Calculated properties

Task: estimate the r2SCAN result for polar orthorhombic (Pca21) HfO₂ with Tm on 6.25% of the cation sites and compensating vacancies on 1.56% of the O sites (zero stress, single Hf₃₀Tm₂O₆₃ SQS, homogeneous polarization switching via the tetragonal phase) (remark: not checked against measurements; the tetragonal structure is distorted).
Answer: energy barrier to polarisation reversal, ΔEb 70.3 meV per formula unit, energy of the polarization-reversed state with respect to the starting state, for a fixed dopant arrangement 14.0 meV per formula unit and switched charge density along c divided by two (Ps) 47.9 μC/cm²

Task: estimate the PBEsol at r2SCAN's lattice result for Al on Ga's site next to a vacancy of Ga in wurtzite GaN [P63mc] (charge -3, C1 symmetry, local vibrational mode: the 3rd highest of 5 found about its light atoms, in a phonon gap) (remark: its lab check passed, but had no case like this).
Answer: mode frequency (harmonic) 449 1/cm

Q: What does HSE06 on r2SCAN geometries give for a Zn atom (bonded to 4 O; 3.22 Å from the defect) at interstitial H (charge -1; as a hydroxyl; nearest metals Ga at 2.5 Å, Ga at 2.5 Å, Ga at 2.6 Å, Ga at 3.0 Å and Ga at 3.1 Å) in amorphous Ga-Zn oxide (Ga:Zn = 2:1) (remark: such values missed their lab check; a learned potential made the glass; metals trap two of the electrons; includes a lasting rearrangement of the glass)?
A: The QCC C_Q for Zn-67 is -28.4 MHz.

Q: What does LAK on r2SCAN geometries give for arsenic-doped CdTe (F-43m) with a dopant concentration of 2.3×10²⁰ atoms/cm³ (1.56% of the tellurium replaced) (neutral dopants in a periodic supercell, lattice constants fixed at the undoped r2SCAN+rVV10 values, without SOC) (remark: the same calculation in HSE06 missed its lab check)?
A: The computed Δ(EC − EV) on doping for the host-like band edges is -0.044 eV.

Q: What does r2SCAN give for an In atom (bonded to 6 O; 3.72 Å from the defect) at interstitial H (charge -1; as H on metal; nearest metals Zn at 1.6 Å, In at 1.9 Å, Ga at 2.8 Å, In at 2.9 Å and Ga at 3.0 Å) in amorphous In-Ga-Zn oxide (In:Ga:Zn = 4:1:1) (remark: such values missed their lab check, which had only other elements; a learned potential made the glass; usually not the lowest form at this charge; includes a lasting rearrangement of the glass)?
A: The ¹¹⁵In quadrupolar coupling constant C_Q is 114 MHz and the quadrupole asymmetry parameter η is 0.33.

Task: estimate the TASK on r2SCAN geometries result for Li-substituted ZnSe (F-43m, Zn-site dopant fraction 6.25%, dopant concentration 1.4×10²¹ cm⁻³) (periodic charge-neutral doping, pristine r2SCAN lattice constants, SOC not included) (remark: the same calculation in HSE06 missed its lab check).
Answer: Moss–Burstein shift from rigid-band doping of the pure host to the same hole concentration 0.425 eV, optical hole mass with EF shifted rigidly in the undoped host bands to give the same hole count 0.716 m0 and rigid-band unscreened plasma energy of the pristine host at equal hole density 1.63 eV

Q: What does r2SCAN give for the 24 Ga atoms in amorphous mixed oxide of indium, gallium and zinc in the atomic proportions 3:2:1 (undefected host, quenched structure no. 4) (remark: not checked against measurements; a learned potential made the glass)?
A: The std dev of initial-state ΔBE(Ga 1s) over atomic sites is 0.22 eV, the most negative initial-state Ga 1s XPS chemical shift from the mean binding energy is -0.53 eV and the maximum ΔEB(Ga 1s) (initial-state, relative to the atoms' mean) is 0.48 eV.

Task: estimate the r2SCAN result for Cl migration by the interstitial mechanism in Mo3Si [Pm-3n] (at the highest saddle for diffusion in three dimensions, Cl next to 3 Mo and 2 Si).
Answer: net Bader charge of chlorine -1.00 e and chlorine atomic volume V from Bader partitioning 13.3 Å³

Q: What does transition-state theory on CCSD(T)//PBE0-D3(BJ) give for the gas-phase reaction Rh(Me-amd)(CO)2 + H2 → RhH(CO)2 + HMe-amd (Me-amd: N,N'-dimethylacetamidinato) (remark: not checked against measurements; the saddle lies below the separated products; a lower saddle may have been missed; oxidative addition wasn't searched)?
A: The log10 of the pseudo-first-order rate constant in s⁻¹ at 100 Pa of co-reactant and 400 °C is -2.3.

Q: What does PBEsol ΔSCF on r2SCAN+rVV10 geometries give for a surface Hf atom (bonded to 5 O, and to 2 F of the adsorbate; 0.9 Å below the adsorbate-free surface's top heavy atom) beside intact adsorbed MoF6 on bare monoclinic HfO2(001) (coverage 0.95 per nm²) (remark: its lab check passed, but had no case like this; the surface is metastable, as it has a lower form; partly dissociated, with a bond stretched by over 18%; its calibration, in a metal, may not carry over; at best metastable, as a reacted form is lower; a bond of the surface opens; less sure for a transition metal in a compound)?
A: The Hf 4f7/2 BE (vs. E_vac of the adsorbate-free surface, one-point calibration to experiment) is 22.25 eV.

Q: What does r2SCAN give for Sc on Hf's site near the interface of monoclinic HfO2(001) on amorphous SiO2 (interface 2 + 1.1 Å into m-HfO₂, 7 oxygen neighbours) (remark: one site in one model; involves a charge at which the stack's own anions bond to each other; the same calculation in HSE06 missed its lab check)?
A: The effective correlation energy U (negative for negative-U behavior), charge state 0 is 0.41 eV.

Task: estimate the HSE06 on r2SCAN+rVV10 geometries result for tetragonal P42/nmc HfO₂ with Sr and Nb substituting 3.12% and 6.25% of the cations, respectively (relaxed lattice parameters and positions (zero stress), one Hf₂₉Nb₂SrO₆₄ SQS, no configurational averaging) (remark: not checked against measurements; the tetragonal cell is distorted, and is tetragonal only on average).
Answer: shift of the highest occupied level from its position in the polar Pca2_1 phase, using anion alignment -0.09 eV and conduction-band-minimum shift from the polar Pca21 phase's value, anion-aligned 0.20 eV

Q: What does RPBE//rev-vdW-DF2 give for breakdown of CHCHCH already adsorbed on iridium (100) into C₂H₂* and CH* (remark: not checked against measurements)?
A: The reaction energy with each species adsorbed separately is -0.61 eV.

Task: estimate the r2SCAN molecular dynamics result for the recoil ejection of Si from the surface of Si₀.₅Ge₀.₅(100)-(2×1):H, one H per dimer atom, with an F areal density of 6.5 nm⁻² replacing H (kick along the outward normal to the Si atom and not to its ligands, which has 3 Si-F and 1 Si-Ge bonds to the surface or its ligands and lies 0.98 Å below the highest atom, 1.22 nm² cell at 0 K, one trajectory after a recoil of 5.487 eV, the departing fragment being the kicked atoms with any ligands that hung on them, less any that have broken away).
Answer: restoring force on the departing fragment at 29.43 fs 0.76 eV/Å and restoring force on the departing fragment at 58.85 fs 0.13 eV/Å

Q: What does optB86b-vdW on r2SCAN geometries give for Pd in solid solution in NbC (niobium monocarbide) [Fm3̄m] (element-rich limits at μi = μi(pure element) or where a vacancy formation energy reaches zero, other compounds neglected) (remark: the same calculation in r2SCAN missed its lab check; this route is in doubt)?
A: The Q (V_Nb mechanism, equilibrium, Nb-rich, from the most stable site) is 7.94 eV, the Q (V_C mechanism, equilibrium, Nb-rich, from the most stable site) is 3.02 eV, the Q (V_Nb mechanism, equilibrium, C-rich, from the most stable site) is 7.57 eV and the Q (V_C mechanism, equilibrium, C-rich, from the most stable site) is 3.14 eV.

Q: What does r2SCAN+rVV10 give for a lone Ti adatom at a step of Rh(100) whose edge runs along a close-packed row (remark: the program warned about an electronic state; the slab's magnetism may be an artefact)?
A: The relative energy of the lower-edge step site (terrace = 0) is -0.387 eV.

Task: estimate the r2SCAN+rVV10 result for the reaction O-AlEt2* + N2O → O-AlEt(OEt)* + N2 (oxidant's insertion; following O-H* + AlEt3 → O-AlEt2* + C2H6; the grafted Al is bonded to one O and one OH of the surface) on α-cristobalite SiO₂(101) at a hydroxyl coverage of 4.9 nm⁻² (one OH per silanol Si) (simulation cell of area 1.63 nm²).
Answer: highest occupied orbital energy E_HOMO of the unreacted slab (vacuum level at zero) -5.91 eV, vacuum-referenced LUMO level of the slab prior to the reaction -1.64 eV, change in outward dipole moment per cell from the initial surface to the transition state 0.14 e Å and Hirshfeld net atomic charge of the reacting aluminum in the activated complex 0.42 e

Q: What does rev-vdW-DF2 give for an ordered monolayer of the thiol C7H8S (R-SH → RS* + H*, R = benzyl, H* on a surface anion) on bare rutile TiO2(110) (remark: not checked against measurements; sensitive to the slab's thickness; a small difference, which magnifies errors; at one density or more, protons moved, so the layer isn't quite the equation's product)?
A: The reaction energy per additional molecule as coverage goes from 2.61 to 3.49 nm⁻² (negative if favourable) is -1.7 eV.

Q: What does r2SCAN with a full core hole give for the O atom (of those within 4 Å) whose 1s level changes most at an O vacancy (charge +2) in amorphous Ga-Zn-O with Ga:Zn = 1:2 (remark: such values missed their lab check; a learned potential made the glass; most sites include a lasting rearrangement of the glass)?
A: The change in onset energy of an atom's O K-edge absorption on introducing the defect, highest of 31 sites is 0.87 eV, the spread (1 s.d.) of the X-ray absorption onset shift at the oxygen K edge among 31 sites is 0.47 eV, the E_onset(defect) − E_onset(defect-free) for the O K edge of the same atom, averaged over the 5 sites bound to 2 Ga and 1 Zn is 0.09 eV, the E_onset(defect) − E_onset(defect-free) for the O K edge of the same atom, averaged over the 4 sites bound to 2 Ga and 2 Zn is 0.10 eV, the E_onset(defect) − E_onset(defect-free) for the O K edge of the same atom, averaged over the 6 sites bound to 1 Ga and 2 Zn is -0.48 eV and the E_onset(defect) − E_onset(defect-free) for the O K edge of the same atom, averaged over the 10 sites bound to 1 Ga and 3 Zn is 0.02 eV.

Task: estimate the ωB97M-V//r2SCAN+rVV10 result for the ligand transfer F* + AlCl(CH3)2 → CH3* + AlFCl(CH3), which hands CH3 to a top Al atom (originally bonded to 5 F) on (112̄0)-oriented α-AlF₃ (cell area 1.39 nm²) (remark: not checked against measurements).
Answer: energy of the deepest minimum found relative to the separated reactants -3.12 eV and energy change from the most tightly bound state found to the separated products 2.95 eV

Q: What does RPBE ΔSCF on r2SCAN+rVV10 geometries give for an O atom (bonded to C, and to Co of the surface; one of 2 alike) of intact adsorbed tricarbonyl(1,3-cyclohexadiene)ruthenium on bare Co(0001) (coverage 1.19 per nm²) (remark: its lab check passed, but had no case like this)?
A: The O 1s core-level binding energy (CLBE, Fermi-level reference, aligned to one measured peak) is 530.80 eV.

Q: What does r2SCAN on r2SCAN+rVV10 geometries give for a Xe atom (no bond to the surface) of reacted XeF2 (split into Xe (with no bond to the surface) and 2 × F (on Si)) on dimerized Si(100) (2×1) fully covered by NH₂/H pairs, one per dimer, with the NH₂ groups in line along one side of the row (adsorbed at a surface density of 0.85 × 10¹⁴ per cm²) (remark: other products may be lower)?
A: The ground-state q_Bader(Xe) is 0.01 e, the Bader atomic charge q(Xe) in the core-hole final state, hole charge counted is 0.97 e and the increase in the adsorbate's Bader electron population with the core hole (an overestimate of the charge transfer) is 0.08.

Task: estimate the HISS result for the Cl_O defect in melt-quenched amorphous InGaZnO₄ (quench rate: 3 K/ps) (O site with Zn–O = 1.98 Å and In–O = 2.15, 2.17, 2.19 Å before defect formation) (remark: a learned potential made the glass; not checked against measurements; one site in one model).
Answer: Fermi level, counted upwards from the conduction band minimum, at which the ion takes two electrons and parts into a neutral O vacancy and a distant ion (charge +1) 0.29 eV

Task: estimate the HSE06 result for a Bi-for-In substitution in zinc-blende indium(III) phosphide [F4̄3m] (lowest formation energy configuration for each q).
Answer: V_rel (q = 0) 15.2 Å³, rate of change of formation energy with (001) in-plane biaxial tensile strain at charge 0 -61 meV/% and dE_f/dε (uniaxial stress ∥ [110], tensile ε > 0, q = 0) -30 meV/%